Calculated properties

## clean anatase TiO2(001), etch step NF3(g) → 2 F (each on 1 Ti) + NF (on 1 O), with the surface's Ti-O and Ti-O parted (NF3 breaking its N-F bond), surface area of 1.28 nm² per cell
r2SCAN+rVV10 results
remark: the surface is metastable, as it has a lower form
F-N distance at the transition state (a bond that the reaction breaks): 1.63 Å
lower bound on the transition state's imaginary frequency: 240 cm-1

## amorphous InGaZnO4 (bare surface), etch step NF3(g) → F (on 2 Zn) + NF2 (on 1 O) (NF3 breaking its N-F bond), simulation cell of 1.16 nm²
r2SCAN+rVV10 results
remark: one patch of a glass that a learned potential made
F-N distance at the transition state (a bond that the reaction breaks): 1.68 Å

## bare nickel (111) facet, etch step NF3(g) → 2 F (each on 3 Ni) + NF (on 3 Ni) (NF3 breaking its N-F bond), surface area of 0.83 nm² per cell
r2SCAN+rVV10 results
F-N distance at the transition state (a bond that the reaction breaks): 1.56 Å
lower bound on the transition state's imaginary frequency: 270 cm-1